HSE06 on r2SCAN+rVV10 geometries run on layered hexagonal (held flat) GaN with Gd on 50% of the cation sites, stress-free, one quasi-random Ga24Gd24N48 cell (remark: not checked against measurements) finished: relative energy (wurtzite phase = 0) = 175.2 meV per formula unit
ωB97M-V//ωB97X-D3(BJ) run on WOF4 + BH3 → WH(BH2O)F4 (addition, gas phase) finished: quantum tunnelling correction factor at 100 °C from the Eckart model for the highest transition state = 1, quantum tunnelling correction factor at 200 °C from the Eckart model for the highest transition state = 1, quantum tunnelling correction factor at 300 °C from the Eckart model for the highest transition state = 1, quantum tunnelling correction factor at 400 °C from the Eckart model for the highest transition state = 1
PBE0-D3(BJ)//ωB97X-D3(BJ) run on the gas-phase dissociative electron attachment e⁻ + SnH2Br → SnHBr⁻ + H (remark: not checked against measurements) finished: minimum energy thermochemically required for the reaction at 0 K = 0.07 eV
RPBE//rev-vdW-DF2 run on CH2NH2 adsorbed on Si-terminated NiSi2(111) (remark: the same calculation in rev-vdW-DF2 missed its lab check) finished: formation energy relative to CH4(g), NH3(g) and H2(g) = 1.16 eV
ωB97M-V/C-PCM//B3LYP-D4 run on aqueous-phase H2O2 oxidation of the Si-Si bond in SiHF-Si on a silicon (100) surface modeled by an edge of a ten-atom silicon cage with H termination, 3 further explicit waters, etchant at 1 mol/L, multistep oxidation (remark: this method missed its lab check) finished: maximum Gibbs energy rise from the reactants or any minimum to a later transition state at 25 °C = 98.4 kJ/mol, log10 of the Eyring rate constant per bond (s⁻¹) at 25 °C and 1 M etchant = -4.4
PBE0-D3(BJ)//ωB97X-D3(BJ) run on the gas-phase dissociative electron attachment e⁻ + Mo(NCMe) → Mo⁻ + MeCN, NCMe: acetonitrile (remark: not checked against measurements) finished: minimum energy thermochemically required for the reaction at 0 K = 0.38 eV
optB88-vdW//rev-vdW-DF2 run on splitting of SiIOH* into OH* and SiI* on the Mo3Si(110) surface with silicon as the outermost layer (remark: not checked against measurements) finished: energy change of the surface reaction, each species adsorbed on its own = 0.33 eV
DFT-PBEsol run on 4H-carborundum, P interstitial (P_i), 4H polytype, charge +3 (remark: from a small supercell, whose images affect the defect strongly; the force constants are rough) finished: P–C bond-stretching stiffness for each of the 3 C atoms closest to P = 9.4 eV/Å², P–Si bond-stretching stiffness for each of the 3 Si atoms closest to P = 8.6 eV/Å², P–Si stretching force constant for the 4th to 6th nearest Si atoms = 9.1 eV/Å²